* intermetallic Ta6FeRu5 in Immm: r2SCAN meta-GGA electrons per atom (filled shells, Ta 5d) 3.8, band centre from the Fermi level (filled shells, Ta 5d) -3.49 eV, electrons per atom (filled shells, Fe 3d) 6.8, band centre from the Fermi level (filled shells, Fe 3d) -2.61 eV, electrons per atom (filled shells, Ru 4d) 7.3, band centre from the Fermi level (filled shells, Ru 4d) -3.68 eV